Sc₄RhPd₂Ag (R3̄m) by DFT (PBEsol) -> near-Fermi-level density of states (DOS, window half-width ≈ 0.2 eV) 0.626 states/eV per atom, isotropic shear modulus μ (Hill approximation) 42.95 GPa, aggregate Young's modulus Y (VRH) 115.1 GPa, stiffness matrix element C11 179.1 GPa, stiffness matrix element C12 95.12 GPa, stiffness matrix element C13 86.67 GPa
BaIrPtGa₂ (P4/nmm) by r²SCAN+SOC -> near-Fermi-level density of states (DOS, window half-width ≈ 0.2 eV) 0.447 states/eV per atom
YZrAs, film with its surfaces parallel to the (100) planes, about 8 Å thick (on the ordered crystal's own axes) by LDA (VWN) -> near-Fermi-level density of states (DOS, window half-width ≈ 0.2 eV) 1.224 states/eV per atom
Ti₄CoZn₃(110) surface (P4/mmm), 6.4 Å film by DFT (PBEsol) -> near-Fermi-level density of states (DOS, window half-width ≈ 0.2 eV) 1.043 states/eV per atom, spin polarisation of the electronic states near the Fermi level -1.59 %, maximum spin magnetic moment on a single atom 0.896 Bohr magnetons
MnFe₃PtPd, film with its surfaces parallel to the (110) planes, about 8 Å thick (on the ordered crystal's own axes), with Ti for the outermost Mn by DFT (r2SCAN) (remark: doubtful) -> near-Fermi-level density of states (DOS, window half-width ≈ 0.2 eV) 0.712 states/eV per atom, spin polarisation of the electronic states near the Fermi level -52.84 %, maximum spin magnetic moment on a single atom 3.600 Bohr magnetons
TaCo₂B₄ (Immm) by DFT (r2SCAN) -> near-Fermi-level density of states (DOS, window half-width ≈ 0.2 eV) 0.259 states/eV per atom
MgScIrNi(110) surface (F4̄3m), 8.8 Å film by r²SCAN+rVV10 -> near-Fermi-level density of states (DOS, window half-width ≈ 0.2 eV) 0.411 states/eV per atom
RuPdO₄ (Cmmm) by r²SCAN+rVV10 -> near-Fermi-level density of states (DOS, window half-width ≈ 0.2 eV) 0.596 states/eV per atom
FeCo4 (I4/m) by hybrid DFT (HSE06) -> near-Fermi-level density of states (DOS, window half-width ≈ 0.2 eV) 0.350 states/eV per atom, spin polarisation of the electronic states near the Fermi level -38.25 %, maximum spin magnetic moment on a single atom 3.198 Bohr magnetons
Sc5Si2Te2 (Cmce), (001) surface, 10.8 Å film by DFT (r2SCAN) -> near-Fermi-level density of states (DOS, window half-width ≈ 0.2 eV) 0.933 states/eV per atom
MgRuGa(110) surface (I4mm), 9.0 Å film by DFT-LDA -> near-Fermi-level density of states (DOS, window half-width ≈ 0.2 eV) 0.728 states/eV per atom
BaCuBiAs(100) surface (P4/nmm), 10.9 Å film by hybrid DFT (HSE06) -> near-Fermi-level density of states (DOS, window half-width ≈ 0.2 eV) 0.483 states/eV per atom
Ti₅Zn₂Al(100) surface (I4/mmm), 9.9 Å film by BEEF-vdW -> near-Fermi-level density of states (DOS, window half-width ≈ 0.2 eV) 1.269 states/eV per atom
IrCo₄Ni₂(112̄0) surface (R3m), 6.3 Å film by DFT (r2SCAN) -> near-Fermi-level density of states (DOS, window half-width ≈ 0.2 eV) 0.951 states/eV per atom, spin polarisation of the electronic states near the Fermi level -51.07 %, maximum spin magnetic moment on a single atom 2.136 Bohr magnetons
RuCoGaGe (F-43m) by DFT-LDA -> near-Fermi-level density of states (DOS, window half-width ≈ 0.2 eV) 0.468 states/eV per atom, avg. Fermi velocity vF 2.703 10⁵ m/s
FeCo₄Ni (P3m1) by HSE12 (remark: doubtful: the run may have ended in a false, metastable or unconverged electronic or spin state) -> near-Fermi-level density of states (DOS, window half-width ≈ 0.2 eV) 0.369 states/eV per atom, spin polarisation of the electronic states near the Fermi level -45.62 %, maximum spin magnetic moment on a single atom 3.153 Bohr magnetons
YbIn3 (Pm-3m), (111) surface, 13.2 Å film by MVS -> near-Fermi-level density of states (DOS, window half-width ≈ 0.2 eV) 0.548 states/eV per atom
SrAu2Zn2 (P4/nmm) by DFT-LDA (remark: doubtful: the k-mesh, or the interpolation on it, may be too coarse) -> near-Fermi-level density of states (DOS, window half-width ≈ 0.2 eV) 0.448 states/eV per atom
Ta₄TiC₅ (Immm) by DFT (r2SCAN) -> near-Fermi-level density of states (DOS, window half-width ≈ 0.2 eV) 0.283 states/eV per atom
PdNi₄ (C2/m) by PBEsol+SOC -> near-Fermi-level density of states (DOS, window half-width ≈ 0.2 eV) 1.668 states/eV per atom, maximum spin magnetic moment on a single atom 0.664 Bohr magnetons, magnitude of the largest atomic orbital magnetic moment 0.052 Bohr magnetons
Sr₃Au₄Cu₂ (C2/m) by DFT (PBEsol) -> near-Fermi-level density of states (DOS, window half-width ≈ 0.2 eV) 0.379 states/eV per atom, isotropic shear modulus μ (Hill approximation) 21.95 GPa, aggregate Young's modulus Y (VRH) 58.57 GPa, Poisson's ratio from the Hill-averaged bulk and shear moduli 0.334, aggregate compressional wave velocity VP 3.091 km/s, vt (polycrystal) 1.543 km/s
BaNi₂Ga₂ (I4/mmm) by HSEsol -> near-Fermi-level density of states (DOS, window half-width ≈ 0.2 eV) 0.482 states/eV per atom
La₄Zn₂O(001) surface (I4/mmm), 14.6 Å film by DFT (PBEsol) -> near-Fermi-level density of states (DOS, window half-width ≈ 0.2 eV) 0.880 states/eV per atom
MoIr₃(0001) surface (P6₃/mmc), 6.6 Å film by DFT (r2SCAN) -> near-Fermi-level density of states (DOS, window half-width ≈ 0.2 eV) 0.597 states/eV per atom
Sc₈C₂N₃(110) surface (C2/m), 11.0 Å film by DFT (r2SCAN) -> near-Fermi-level density of states (DOS, window half-width ≈ 0.2 eV) 0.769 states/eV per atom
Sc₄Cu₂ZnAl(112̄0) surface (R3̄m), 9.3 Å film by hybrid DFT (HSE06) -> near-Fermi-level density of states (DOS, window half-width ≈ 0.2 eV) 0.652 states/eV per atom
TaNbMnB4 (Imm2), (010) surface, 6.4 Å film by DFT (r2SCAN) -> near-Fermi-level density of states (DOS, window half-width ≈ 0.2 eV) 0.409 states/eV per atom, spin polarisation of the electronic states near the Fermi level 10.14 %, maximum spin magnetic moment on a single atom 3.785 Bohr magnetons
La₆Co₂Pd(112̄0) surface (P3̄1m), 3.5 Å film by HSE12s (remark: doubtful) -> near-Fermi-level density of states (DOS, window half-width ≈ 0.2 eV) 1.057 states/eV per atom
Ba4Mg3Ag (P4/mmm), (110) surface, 8.9 Å film by HISS -> near-Fermi-level density of states (DOS, window half-width ≈ 0.2 eV) 0.963 states/eV per atom
Ni3C (P6322), (11-20) surface, 11.3 Å film by DFT (r2SCAN) -> near-Fermi-level density of states (DOS, window half-width ≈ 0.2 eV) 0.660 states/eV per atom
Mg₂HfZn₃, film with its surfaces parallel to the (101) planes, about 12 Å thick ({310} on the underlying cubic axes), with In for the outermost Mg by DFT (PBEsol) -> near-Fermi-level density of states (DOS, window half-width ≈ 0.2 eV) 0.541 states/eV per atom
TaWC₂(112̄0) surface (P6̄m2), 7.4 Å film by DFT (r2SCAN) -> near-Fermi-level density of states (DOS, window half-width ≈ 0.2 eV) 0.497 states/eV per atom